Computed values

When tetragonal ordered Ba₀.₅Ca₀.₅FeO₃ (P4/mmm, no. 123) (ferromagnetic) is calculated with RPBE (remark: doubtful: it includes the strain energy of another functional's geometry), the formation energy is -1.95 eV per atom.
When trigonal GaTlSSe (P3m1, no. 156) is calculated with vdW-DF-cx (remark: doubtful: it includes the strain energy of another functional's geometry), the formation energy is -0.41 eV per atom.
When hexagonal BeAgAs (P6₃/mmc, no. 194) is calculated with revPBE, the formation energy is 0.08 eV per atom.
We ran SevenNet-l3i5+D3(BJ) (machine-learned potential) on trigonal Sn₂TiS₃Se₃ (P3m1, no. 156) and found that its formation energy is -0.69 eV per atom.
When tetragonal NbZrO₄ (P4/mmm, no. 123) is calculated with PBEsol, the formation energy is -2.98 eV per atom.
When trigonal Ge₂SbGaSe₅ (P3m1, no. 156) is calculated with LDA, the formation energy is -0.30 eV per atom.
When CdZnSeTe (R3m) is calculated with PBE+D3(BJ), the formation energy is -0.55 eV per atom.
When tetragonal VHfO₄ (P4/mmm, no. 123) is calculated with PBEsol, the formation energy is -2.82 eV per atom.
When a sheet of Hf3TaSe8 is calculated with PET-OMat-S (machine-learned potential), the formation energy is -1.19 eV per atom.
We ran PET-OMAD-S (machine-learned potential) on monoclinic Ge₃C (P2₁/m, no. 11) and found that its formation energy is 0.79 eV per atom.
We ran RPBE on monoclinic Ni₃Pt₄Fe₇ (Pm, no. 6) (remark: doubtful: it includes the strain energy of another functional's geometry) and found that its formation energy is -0.15 eV per atom.
When Mo4N3 (I4/mmm) is calculated with LDA, the formation energy is -0.56 eV per atom.
When orthorhombic Co₄V₂NbB₇ (Cmcm, no. 63) is calculated with PBE, the formation energy is -0.54 eV per atom.
When monoclinic ordered AlTe₀.₂₅Se₀.₂₅S₀.₅ (Pm, no. 6) is calculated with LDA, the formation energy is -0.67 eV per atom.
When tetragonal K2SnCl6 (P4/mnc) is calculated with PET-OMat-S (machine-learned potential), the formation energy is -1.65 eV per atom. Experimentally, K2SnCl6 (Fm-3m) has a formation enthalpy of -1477 kJ/mol (298 K).
We ran MACE-MPA-0+D3(BJ) (machine-learned potential) on Al4AsP3 (P-43m) and found that its formation energy is -0.54 eV per atom.
We ran WC on orthorhombic SnSeO₅ (Pnma, no. 62) (remark: doubtful: it includes the strain energy of another functional's geometry) and found that its formation energy is -0.46 eV per atom.
When hexagonal Co₃Cu₅ (P6̄m2, no. 187) is calculated with r²SCAN, the formation energy is 0.39 eV per atom.
We ran PBE on tetragonal SnZnO₂ (P4mm, no. 99) (remark: doubtful: it includes the strain energy of another functional's geometry) and found that its formation energy is -1.11 eV per atom.
When trigonal Co₈NbAl₂W (P3m1, no. 156) is calculated with PBE (remark: doubtful: it includes the strain energy of another functional's geometry), the formation energy is -0.15 eV per atom.
We ran PBE+D3(BJ) on Ga4TeSe3 (P3m1) and found that its formation energy is -0.48 eV per atom.
We ran PET-OMAD-S+D3(BJ) (machine-learned potential) on monoclinic CdMg₂Cl₆ (C2/m, no. 12) and found that its formation energy is -1.73 eV per atom.
When orthorhombic Al₂YLuO₆ (Pmma, no. 51) (ordered Pmma structure with 67% unlike-atom pairs) is calculated with PBEsol, the formation energy is -3.37 eV per atom.
We ran PBE on HfZrN2 (P4/mmm) and found that its formation energy is -1.74 eV per atom.